Computed values

At the r2SCAN level, Sc migration by the vacancy mechanism in Nb2N in P-31m (on Nb's site, paired with a vacancy of Nb) shows a Q_Bader(Sc), lowest-energy state of 1.50 e, a Sc magnetic moment in the lowest-energy configuration of 0 Bohr magnetons, a ΔV_rel (ground state) of -2.5 Å3 and a shortest Sc–N interatomic distance in the most stable configuration of 2.19 angstrom.

According to PBE0-D4//rev-vdW-DF2, solid Pt(C12H27O4Si)(cod)(Me) (C12H27O4Si has SMILES CC(C)(C)O[Si]([O-])(OC(C)(C)C)OC(C)(C)C) (molecular crystal, space group P21/c, Z = 4 in the primitive cell) (remark: the same calculation in rev-vdW-DF2 missed its lab check on differences between like compounds) has a magnitude of the static lattice energy (vibrations neglected) of 118.1 kJ/mol, an approximate solid-to-gas enthalpy change at 298 K (static energy change − 2RT) of 113.2 kJ/mol and a ΔE_disp (D4 part of the static sublimation energy) of 137.5 kJ/mol.